First-principles data

| formula | symmetry | system | method | remark | result |
|---|---|---|---|---|---|
| Co5Ge3 | C2/c, no. 15 | - | r2SCAN+DMFT at 600 K with a fixed double counting | - | share of the density of states projected onto magnetic ions at the poorer gap edge in dynamical mean-field theory (0 if there is no gap or a wide band sets it) 0.00 % |
| Ni3Co6S8 | R3m, no. 160 | - | r2SCAN+rVV10 | - | magnetization M 0.02 μ_B/atom |
| Mn2VS4 | C2/m, no. 12 | - | r2SCAN+rVV10 | - | calculated energy band gap 0.00 eV |
| NaAlVO4F | C2/c, no. 15 | - | r2SCAN+rVV10 | - | density ρ 3.37 g/cm3; E_compound − E_competing phases -35 meV atom⁻¹; E_coh 5.73 eV per atom |
| FeIn2AlO6 | P-6m2, no. 187 | - | r2SCAN+U | - | largest atom-resolved magnetic moment 3.81 μB; magnetization 0.00 T; energy gain of the FM state over the most stable alternative spin configuration -206 meV per magnetic atom |
| BF3 | P21/c | - | r2SCAN+rVV10 | - | ΔHf -3.02 eV per atom |
| Li2MnN2 | Ibam, no. 72 | - | r²SCAN | - | density ρ 3.21 g/cm3 |
| BeGaAsTe | R3m, no. 160 | NSP calculation | HSE06 | - | calculated direct band gap 1.75 eV; density ρ 5.09 g/cm3 |
| C15 LaNi2 | Fd-3m | (210) surface, no spin | r²SCAN | - | surface energy per unit area 1.13 J m-2 |
| Ti5O7 | C2/m, no. 12 | - | r²SCAN | - | density ρ 4.80 g/cm3; E_compound − E_competing phases 26 meV atom⁻¹; E_coh 6.67 eV per atom; N(EF) 0.43 per eV per atom |
| Ta3Ir3Bi2 | P4/nmm, no. 129 | - | r2SCAN+rVV10 | - | ΔHf -0.42 eV per atom |
| Sr3Sb2 | Pnma | no spin | r²SCAN | - | ΔHf -1.26 eV per atom |
| (103) La2MoO6 surface | I-42m, no. 121 | - | r²SCAN | - | surface energy per unit area 0.56 J m-2 |
| MgScTiS4 | Imma | - | r²SCAN | the magnetic order is undecided | largest atom-resolved magnetic moment 0.79 μB; magnetization 0.08 T; unsigned degree of spin polarisation at EF 100 %; energy gain of the FM state over the most stable alternative spin configuration 0.0 meV per magnetic atom |
| Cu3(BO3)2 | P-62m | - | r2SCAN+U | the magnetic order is undecided | magnetization M 0.09 μ_B/atom |
| K2HfO3 | Pnma | - | r²SCAN | - | average volume per atom 17.6 Å^3/atom |
| SrMgAsF | P4/nmm, no. 129 | - | r2SCAN+rVV10 | - | ΔHf -2.32 eV per atom |
| Ba10Ni5O17 | C2/m, no. 12 | - | r²SCAN | - | mean energy of the filled oxygen p states -2.54 eV |
| Ag2TaSbO6 | Fmmm, no. 69 | - | r2SCAN+rVV10 | - | magnetization M 0.00 μ_B/atom |
| Ge5OSe4 | C2 | - | r2SCAN+rVV10 | - | magnetization M 0.00 μ_B/atom |
| La2SnO5 | P-3m1, no. 164 | - | r2SCAN+rVV10 | - | average volume per atom 15.1 Å^3/atom |
| V3CrGe4 | R3, no. 146 | - | r²SCAN | the magnetic order is undecided | largest atom-resolved magnetic moment 2.49 μB; magnetization 0.00 T; unsigned degree of spin polarisation at EF 0.00 %; energy gain of the FM state over the most stable alternative spin configuration -3 meV per magnetic atom |
| BiSc2F3 | C2/m, no. 12 | - | r2SCAN+rVV10 | - | ΔHf -3.02 eV per atom |
| SnWO3 | P21/c, no. 14 | - | r2SCAN+rVV10 | - | ΔHf -1.84 eV per atom |